1. ferroelectric orthorhombic hafnia, N–F defect pair (N(O)–F(O)), charge -1, spin 1/2, on the O site with 3 Hf at a mean 2.10 Å and the O site with 4 Hf at a mean 2.18 Å, about C1 symmetry, nucleus: Hf with 7 O at 2.06 to 2.25 Å, 3.15 Å from the atom with the most spin: r²SCAN on HSE06 geometries (remark: hardly checked against measurements for such a metal; this charge is never the stable one; the electron may be partly the host's own; the orbital term is left out, and may be large; the isotropic part lacks core polarization) isotropic ¹⁷⁷Hf hyperfine coupling a -9.73 MHz, axial ¹⁷⁷Hf hyperfine coupling b (A∥ = a + 2b) 7.45 MHz